Simulation summary

ScGaAl2N4 (Cmmm), at 8 GPa / HSE / theoretical Eg^dir: 3.592 eV
rhombohedral CaHfO3 (R-3, rhombohedral) / PET-MAD-S 1.6 (machine-learned potential) / total-energy difference E − E_Imma: 9.57 meV/atom